Calculated properties

crystal & space group & case & functional & result \\
\hline
Ni3CeSi2 & Cmmm & - & DFT (r2SCAN) & theoretical density 7.44 g/cm³; energy relative to the most stable decomposition products 58 meV atom⁻¹; energy of cohesion 5.21 eV per atom; DOS at the Fermi level 0.77 per eV per atom \\
AgPtCs & P6_3/mmc & - & DFT (r2SCAN) & theoretical density 7.62 g/cm³; energy of cohesion 2.93 eV per atom \\
Ti4NiBi2 & I4/mcm & no spin & DFT (r2SCAN) & theoretical density 8.22 g/cm³; energy of cohesion 4.32 eV per atom; DOS at the Fermi level 0.96 per eV per atom \\
ScRbF4 & P4/mmm & - & r²SCAN+rVV10 & theoretical density 3.23 g/cm³; energy of cohesion 5.31 eV per atom \\